p(2×1)-O/Mo(110) (0.5 ML, threefold hollow), Cl atom (in Cl2Ti; bonded to Ti, and to Mo of the surface) of reacted TiCl4 (split into Cl2Ti (on Mo and O) and 2 × Cl (on Mo)), coverage 0.89 × 10¹⁴ cm⁻² / r2SCAN ΔSCF on r2SCAN+rVV10 geometries (remark: its lab check passed, but had no case like this; other products may be lower) / core-level Cl 2p3/2 binding energy (from the Fermi level, calibrated to one measured line): 199.00 eV
Cu (fcc) sigma-7 (321)[-111] symmetric tilt grain boundary with Mg solute, solute concentration at the boundary of 1 atom/0.96 nm² / r2SCAN meta-GGA (remark: only its sign was checked against measurements) / Rice-Wang change in the work of separation per solute atom (negative if embrittling) (solute left where the cleavage finds it): -0.03 eV / change in the work of separation per area (solute left where the cleavage finds it): -0.01 J/m²
α-cristobalite SiO2(101) surface with 4.9 single silanol groups per nm², loss peak (mostly the Si-O stretch of O bonded to two Si) in the infrared difference spectrum (after less before, reacting groups only, field normal to the surface, 20 cm-1 line width) of the step O-SiH3* + H2O → O-SiH2(OH)* + H2 (earlier: SiH3(NiPr2) binds at O-H and loses NiPr2 as HNiPr2), 1.6 nm² per periodic cell / r2SCAN+rVV10 (remark: not checked against measurements; the product may have lower forms) / infrared intensity lost (per cell, as that of one line of the same height): 180 km/mol
a-InGaZnO (In:Ga:Zn = 1:3:2), O atom (neighbours Ga at 1.83 Å (which has 4 O), Ga at 1.87 Å (4 O), Zn at 1.95 Å (3 O); 3.08 Å from the defect) at interstitial H (charge -1; as H on metal; nearest metals Zn at 1.7 Å, Zn at 1.7 Å, Ga at 2.8 Å, Ga at 3.0 Å and Ga at 3.4 Å) / r2SCAN meta-GGA (remark: such values missed their lab check; a learned potential made the glass; usually not the lowest form at this charge; the sign means little, as η is near 1) / quadrupole coupling C_Q of ¹⁷O: 5.49 MHz / field-gradient asymmetry η: 0.92
hexagonal TaSi2 [#180], randomly distributed Si vacancies, 12.2 defects per 100 lattice sites, i.e. 18% of the Si sublattice / r2SCAN on PBEsol geometries / density of states at the Fermi level: 0.39 states/(eV atom)
clean (0001) surface of ruthenium, Cl atom (bonded to Hf, and to Ru of the surface; one of 3 alike) of intact adsorbed HfCl4, coverage 0.99 × 10¹⁴ cm⁻² / RPBE ΔSCF on r2SCAN+rVV10 geometries (remark: its lab check passed, but had no case like this) / core-level Cl 2p3/2 binding energy (from the Fermi level, calibrated to one measured line): 198.60 eV
gaseous PH2, name: phosphorus dihydride / PBE0-D3(BJ)//ωB97X-D3(BJ) (remark: not checked against measurements) / vertical ionization energy: 9.99 eV / adiabatic ionization energy: 9.99 eV / vertical electron affinity: 1.12 eV / adiabatic electron affinity: 1.14 eV / anion vertical detachment energy: 1.13 eV
a-InGaZnO (In:Ga:Zn = 4:2:3), O atom (bonded to 3 In and 1 Zn; 3.32 Å from the defect) at interstitial H (charge -1; as H on metal; nearest metals Zn at 1.6 Å, In at 2.1 Å, In at 2.9 Å, In at 3.0 Å and In at 3.1 Å) / r2SCAN meta-GGA (remark: not checked against measurements; a learned potential made the glass; usually not the lowest form at this charge; without the cell's charged background, about 0.2 eV higher per unit of positive charge; with the core hole its sign may differ) / initial-state O 1s binding-energy shift (relative to its element's mean in the defect-free film): -0.18 eV / initial-state O 1s binding-energy shift (relative to the same atom without the defect): 0.04 eV
the gas-phase reaction TiCpMe3 → TiCpMe2 + Me / a collision-limit estimate on ωB97M(2)//PBE0-D3(BJ) (remark: not checked against measurements) / log10 of an upper bound on the high-pressure rate constant in s⁻¹ (200 °C): -8.2 / log10 of an upper bound on the high-pressure rate constant in s⁻¹ (300 °C): -3.7 / log10 of an upper bound on the high-pressure rate constant in s⁻¹ (400 °C): -0.6
the gas-phase dissociation H2NCH2CH2NH2 → NH2CH2CH2 + NH2, parent molecule: ethylenediamine / PBE0-D3(BJ)//ωB97X-D3(BJ) (remark: not checked against measurements) / bond dissociation energy at 0 K: 3.55 eV
gas-phase dissociative electron attachment e⁻ + GeMe3Cl → GeMe2Cl⁻ + CH3 / B2GP-PLYP-D3(BJ)//ωB97X-D3(BJ) (remark: not checked against measurements) / thermochemical threshold energy at 0 K: 1.40 eV
aqueous cleavage of the Si-H bond of Si(BH3⁻)(SiH3)(OH)-H (a cluster model of silicon with boron) by HF, extra explicit waters: 3, etchant: 1 M, mechanism: associative / DLPNO-CCSD(T)/CBS//B3LYP-D4 plus ωB97M-V/SMD solvation (remark: this method missed its lab check) / Gibbs energy of the reactant complex relative to the separated reactants (25 °C): 23.5 kJ/mol / Gibbs energy of the first transition state relative to the separated reactants (Si-F forms and H transfer, 25 °C): 101.4 kJ/mol / Gibbs energy of the intermediate relative to the separated reactants (adduct, 25 °C): 96.8 kJ/mol / Gibbs energy of the second transition state relative to the separated reactants (Si-H breaks and 3 H transfers, 25 °C): 123.3 kJ/mol / Gibbs energy of the product complex relative to the separated reactants (25 °C): -79.1 kJ/mol